DFT results

We ran r²SCAN + Landauer transport on zinc substituted for nickel at the (011) twin boundary in MnP-structured NiSi (solute coverage of 1.51 nm⁻²) (remark: this method missed its lab check on pure metals' clean boundaries; may not be converged) and found that its change in specific resistance relative to the clean grain boundary is -0.1 fΩ m², its specific resistance (resistance × area) is 1.74 fΩ m², its average electron reflection coefficient is 49.5 % and its G/A (Landauer) is 0.2842 ×10¹⁵ S/m². When Sn at the Σ5(001) twist GB in fcc Rh (Rh-site substitution, solute areal density 1.38 nm⁻²) is calculated with r²SCAN + Landauer transport (remark: this method missed its lab check on pure metals' clean boundaries; may not be converged), the change in specific resistance relative to the clean grain boundary is 0.075 fΩ m², the specific resistance (resistance × area) is 0.473 fΩ m², the average electron reflection coefficient is 53.0 % and the G/A (Landauer) is 1.120 ×10¹⁵ S/m². When Ta replacing Al at the (211) twin in θ-phase CuAl2 (solute coverage of 2.71 nm⁻²) is calculated with r²SCAN + Landauer transport (remark: this method missed its lab check on pure metals' clean boundaries; may include another fault beside the boundary; the solute changed the boundary's structure; may not be converged), the change in specific resistance relative to the clean grain boundary is 0.317 fΩ m², the specific resistance (resistance × area) is 1.23 fΩ m², the average electron reflection coefficient is 53.9 % and the G/A (Landauer) is 0.4379 ×10¹⁵ S/m². We ran LDA + Landauer transport on Co at the Σ5(001) twist GB in fcc Ir (Ir-site substitution, solute areal density 1.35 nm⁻²) (remark: the same calculation in r2SCAN missed its lab check on pure metals' clean boundaries; what a magnetic solute adds depends strongly on the functional; the functionals differ on the solute's moment; may not be converged) and found that its change in specific resistance relative to the clean grain boundary is 0.014 fΩ m², its specific resistance (resistance × area) is 0.612 fΩ m², its average electron reflection coefficient is 55.6 % and its G/A (Landauer) is 0.9096 ×10¹⁵ S/m². We ran LAK + Landauer transport on Ta replacing Sc at the Σ = 3 (112)[1-10] symmetrical tilt grain boundary in Cu3Au-type Al3Sc (solute coverage of 0.61 nm⁻²) (remark: the same calculation in r2SCAN missed its lab check on pure metals' clean boundaries; may not be converged) and found that its change in specific resistance relative to the clean grain boundary is 0.040 fΩ m², its specific resistance (resistance × area) is 1.81 fΩ m², its average electron reflection coefficient is 50.4 % and its G/A (Landauer) is 0.2782 ×10¹⁵ S/m². When Ag at the (11-21)[1-100] symmetric tilt grain boundary in hcp Ru (substituting for Ru, 2.39 solute atoms per nm²) is calculated with r²SCAN + Landauer transport (remark: this method missed its lab check on pure metals' clean boundaries; may not be converged), the change in specific resistance relative to the clean grain boundary is 0.114 fΩ m², the specific resistance (resistance × area) is 0.510 fΩ m², the average electron reflection coefficient is 44.4 % and the G/A (Landauer) is 0.8712 ×10¹⁵ S/m². We ran LAK + Landauer transport on Cu at the Σ5 (001) twist grain boundary in bcc Mo (substituting for Mo, 2.01 solute atoms per nm²) (remark: the same calculation in r2SCAN missed its lab check on pure metals' clean boundaries; may not be converged) and found that its change in specific resistance relative to the clean grain boundary is -0.030 fΩ m², its specific resistance (resistance × area) is 1.16 fΩ m², its average electron reflection coefficient is 58.2 % and its G/A (Landauer) is 0.5002 ×10¹⁵ S/m². We ran LAK + Landauer transport on Ti solute at the Σ13(510)[001] symmetric tilt grain boundary of fcc Al (Al-site substitution, solute areal density 0.82 nm⁻²) (remark: the same calculation in r2SCAN missed its lab check on pure metals' clean boundaries; may not be converged) and found that its change in specific resistance relative to the clean grain boundary is 0.079 fΩ m², its specific resistance (resistance × area) is 0.384 fΩ m², its average electron reflection coefficient is 35.4 % and its G/A (Landauer) is 0.9229 ×10¹⁵ S/m². When Ag-decorated Σ3 (112)[1-10] coherent twin boundary of bcc W (W-site substitution, solute areal density 1.36 nm⁻²) is calculated with PBEsol + SOC + Landauer transport (remark: the same calculation in r2SCAN missed its lab check on pure metals' clean boundaries; the functionals differ widely on the added resistance; may not be converged), the change in specific resistance relative to the clean grain boundary is 0.090 fΩ m², the specific resistance (resistance × area) is 1.28 fΩ m², the average electron reflection coefficient is 50.0 % and the G/A (Landauer) is 0.3912 ×10¹⁵ S/m². We ran PBEsol + Landauer transport on the fcc Cu Σ9 (114)[1-10] symmetrical tilt grain boundary containing F (Cu-site substitution, solute areal density 0.92 nm⁻²) (remark: the same calculation in r2SCAN missed its lab check on pure metals' clean boundaries; a lower structure may exist; may not be converged) and found that its change in specific resistance relative to the clean grain boundary is 0.055 fΩ m², its specific resistance (resistance × area) is 0.173 fΩ m², its average electron reflection coefficient is 16.4 % and its G/A (Landauer) is 0.9492 ×10¹⁵ S/m². We ran PBEsol + Landauer transport on Mn substituting for Co at the Σ3 (112)[1-10] symmetric tilt grain boundary of fluorite CoSi2 (solute coverage of 0.96 nm⁻²) (remark: the same calculation in r2SCAN missed its lab check on pure metals' clean boundaries; what a magnetic solute adds depends strongly on the functional; may not be converged) and found that its change in specific resistance relative to the clean grain boundary is 0.16 fΩ m², its specific resistance (resistance × area) is 1.77 fΩ m², its average electron reflection coefficient is 59.1 % and its G/A (Landauer) is 0.3345 ×10¹⁵ S/m². When Zn occupying Ti sites at the (131) twin plane in C54 TiSi2 (2.74 solute atoms per square nanometre, a-axis shortest, c-axis longest) is calculated with r²SCAN + Landauer transport (remark: this method missed its lab check on pure metals' clean boundaries; may not be converged), the change in specific resistance relative to the clean grain boundary is 0.44 fΩ m², the specific resistance (resistance × area) is 2.38 fΩ m², the average electron reflection coefficient is 59.8 % and the G/A (Landauer) is 0.2509 ×10¹⁵ S/m². When the Zn_Ni defect at the Σ9 (221)[1-10] symmetric tilt GB in CsCl-type NiAl (solute coverage of 4.06 nm⁻²) is calculated with LAK + Landauer transport (remark: the same calculation in r2SCAN missed its lab check on pure metals' clean boundaries; a lower structure may exist; may not be converged), the change in specific resistance relative to the clean grain boundary is -0.12 fΩ m², the specific resistance (resistance × area) is 1.06 fΩ m², the average electron reflection coefficient is 52.8 % and the G/A (Landauer) is 0.4995 ×10¹⁵ S/m².